Computed values

PET-OMAD-S (machine-learned potential) predicts that Ga4Si2TeSe [I-4, #82] has a shear modulus (Hill average) of 29.32 GPa, a Young's modulus (Hill average) of 75.18 GPa, a highest zone-centre vibration of the computed cell of 401.2 cm⁻¹, an energy of mixing from Ga2SiTe and Ga2SiSe in the I-42d structure of 6.920 meV/atom, a Poisson's ratio (Hill average) of 0.282 and a longitudinal speed of sound in a polycrystal of 4.551 km/s. PET-OMat-S (machine-learned potential) predicts that Pt2Pd2WMo [Pmm2, #25] has a shear modulus (Hill average) of 107.4 GPa, a Young's modulus (Hill average) of 280.7 GPa, a highest zone-centre vibration of the computed cell of 205.4 cm⁻¹, an energy of mixing from MoWPt4 and MoWPd4 in the Pmmn structure of -23.77 meV/atom, a Poisson's ratio (Hill average) of 0.307 and a longitudinal speed of sound in a polycrystal of 4.904 km/s. GGA-PBEsol predicts that VCoO4 [C2/m, #12] has a shear modulus (Hill average) of 85.06 GPa, a Young's modulus (Hill average) of 222.8 GPa, a Poisson's ratio (Hill average) of 0.309, a longitudinal speed of sound in a polycrystal of 8.179 km/s and a transverse speed of sound in a polycrystal of 4.296 km/s. SevenNet-0 (machine-learned potential) gives Sn4CoFe3 [Im-3m, #229] (remark: not the ground state) a shear modulus (Hill average) of 21.94 GPa, a Young's modulus (Hill average) of 62.83 GPa, a highest zone-centre vibration of the computed cell of 200.6 cm⁻¹, a Poisson's ratio (Hill average) of 0.432, a longitudinal speed of sound in a polycrystal of 4.386 km/s and a transverse speed of sound in a polycrystal of 1.521 km/s.